At the r²SCAN + spin-orbit coupling level, mobile holes (h⁺) in magnesium hexafluorotitanate (MgTiF6) (R-3) (remark: The holes are so heavy that they may hop rather than move in bands, which the calculation assumes) shows a thermopower S with 1e+18 carriers/cm³ at 600 K of 896 μV/K, a thermopower S with 1e+19 carriers/cm³ at 600 K of 698 μV/K, a thermopower S with 1e+20 carriers/cm³ at 600 K of 499 μV/K and a thermopower S with 1e+21 carriers/cm³ at 600 K of 300 μV/K.
According to HSE, negative charge carriers (e⁻) in B1 Pr1 Pt3 (P4mm) has a thermopower S with 1e+18 carriers/cm³ at 600 K of 1 μV/K, a thermopower S with 1e+19 carriers/cm³ at 600 K of 1 μV/K, a thermopower S with 1e+20 carriers/cm³ at 600 K of 0 μV/K and a thermopower S with 1e+21 carriers/cm³ at 600 K of -3 μV/K.
According to r²SCAN + spin-orbit coupling, mobile holes (h⁺) in zinc oxide (ZnO) (remark: The undoped crystal's own electrons and holes change the coefficient by 10 μV/K or more up to 10¹⁸ per cm³ at 900 K, and the second set's often at heavier doping and lower temperature too. Those values hang on the gap, and on giving electrons and holes the same relaxation time. r2SCAN usually makes a gap too narrow. HSE06 gives these bands a gap of 2.52 eV) has a thermopower S with 1e+18 carriers/cm³ at 600 K of 739 μV/K, a thermopower S with 1e+19 carriers/cm³ at 600 K of 541 μV/K, a thermopower S with 1e+20 carriers/cm³ at 600 K of 346 μV/K and a thermopower S with 1e+21 carriers/cm³ at 600 K of 169 μV/K.
According to HSE06 + spin-orbit coupling, negative charge carriers (e⁻) in Ag1 Ba1 Bi1 Se3 (P21/m) has a thermopower S with 1e+18 carriers/cm³ at 600 K of -514 μV/K, a thermopower S with 1e+19 carriers/cm³ at 600 K of -317 μV/K, a thermopower S with 1e+20 carriers/cm³ at 600 K of -130 μV/K and a thermopower S with 1e+21 carriers/cm³ at 600 K of -15 μV/K.